Simulation summary

VLiSeS (P-3m1, trigonal) by r²SCAN => first-neighbor distance r(V–S) 2.43 angstrom, first-neighbor distance r(V–Se) 2.54 angstrom, first-neighbor distance r(Li–S) 2.58 angstrom, first-neighbor distance r(Li–Se) 2.67 angstrom
Ga2FeAc3O9 (P-3m1, trigonal) by r2SCAN+U => first-neighbor distance r(Ga–O) 1.96 angstrom, first-neighbor distance r(Fe–O) 2.00 angstrom, first-neighbor distance r(Ac–O) 2.79 angstrom
NiY6Te2 (P-62m, hexagonal) by r2SCAN+rVV10 => first-neighbor distance r(Y–Ni) 2.79 angstrom, first-neighbor distance r(Y–Te) 3.21 angstrom
NiTi3Sb2P6O24 (R3, rhombohedral) by r2SCAN+U => first-neighbor distance r(P–O) 1.51 angstrom, first-neighbor distance r(Ti–O) 1.92 angstrom, first-neighbor distance r(Ni–O) 1.95 angstrom, first-neighbor distance r(Sb–O) 2.01 angstrom
Sn2PuF8 (C2/m, monoclinic) by r2SCAN+rVV10 => first-neighbor distance r(Sn–F) 2.15 angstrom, first-neighbor distance r(Pu–F) 2.22 angstrom
CdCuLi2F6 (C2/c, monoclinic) by r2SCAN+U => first-neighbor distance r(Li–F) 1.85 angstrom, first-neighbor distance r(Cu–F) 1.89 angstrom, first-neighbor distance r(Cd–F) 2.22 angstrom
NaVF4 (P21/c) by r2SCAN+U => first-neighbor distance r(V–F) 1.86 angstrom, first-neighbor distance r(Na–F) 2.21 angstrom
Zn6Hf6N (Fd-3m, cubic) by r²SCAN => first-neighbor distance r(Hf–N) 2.26 angstrom, minimum Zn–Zn interatomic distance 2.56 angstrom